First-principles data

[HSE06] cubic AgCu4Ta (F-43m, no. 216): calculated band gap = 0.0 eV
[r2SCAN+D3(BJ)] tetragonal Na2O4RbSb (I-42m, no. 121) (remark: doubtful): directionally averaged hole effective mass (harmonic mean) = 3.320 m_e
[r2SCAN] orthorhombic zirconium(IV) molybdate (ZrMo2O8) (Pmn21, no. 31), (001) biaxial strain, ε = +1.6% (remark: without LO-TO splitting): highest phonon wavenumber at q = 0 (without LO–TO splitting) = 1014 1/cm
[PET-OMat-S (machine-learned potential)] tetragonal As2BiGa4P (I-4, no. 82), (110) biaxial strain, ε = -0.8%: strain energy = 1.155 meV atom⁻¹, direction-averaged in-plane stress σip (positive for tension) = -0.955 GPa
[r2SCAN-L] tetragonal CuPd2Pt (P4/mmm, no. 123): density of states within about 0.2 eV of the Fermi energy = 0.962 states/eV per atom, mean Fermi velocity ⟨vF⟩ = 3.767 10⁵ m/s
[r2SCAN] monoclinic O3SnTi (P21/m, no. 11): calculated smallest valence-to-conduction band gap at the same k-point = 2.450 eV
[LDA] cubic Mg3Sr (Fm-3m, no. 225): cell volume per atom = 26 Å³ per atom
[AM05] orthorhombic B4Co3Ir3Sc2 (Cmmm, no. 65): ΔEf = -0.6 eV per atom
[BEEF-vdW] orthorhombic C3Mo2NTi2 (Cmmm, no. 65): cell volume per atom = 10 Å³ per atom
[PET-OMAD-S (machine-learned potential)] cubic ordered InSb0.25P0.75 (P-43m, no. 215): B0 = 57 GPa
[SevenNet-0 (machine-learned potential)] cubic F6InNb (Fm-3m, no. 225): cell volume per atom = 26 Å³ per atom
[HSE06] cubic cesium hexabromohafnate (Cs2HfBr6) (Fm-3m, no. 225), at the lattice parameters of Cs2HfI6: calculated smallest valence-to-conduction band gap at the same k-point = 4.646 eV
[PBEsol] orthorhombic AlMo3Ru4 (Cmmm, no. 65): B0 = 281 GPa
[HSE06] rhombohedral Al4As3In3P4 (R3m, no. 160), at 2 GPa: lattice parameter a = 4.025 angstrom, lattice parameter c = 69.22 angstrom, ρ = 4.110 g/cm3, mean NN distance = 2.428 angstrom, shortest P–neighbor distance in the first coordination shell = 2.341 angstrom, distance from P to its farthest first-shell neighbor = 2.541 angstrom
[r2SCAN] Ge2N2O (Cmc21), +1.6% biaxial strain in the (001) plane, other dimensions held: total (electronic + ionic) dielectric constant = 7
[r2SCAN] orthorhombic CaCuLaNi (Amm2, no. 38), -4.5% [001] uniaxial strain, lateral dimensions fixed: mean NN distance = 2.741 angstrom, shortest Ni–neighbor distance in the first coordination shell = 2.507 angstrom, distance from Ni to its farthest first-shell neighbor = 2.507 angstrom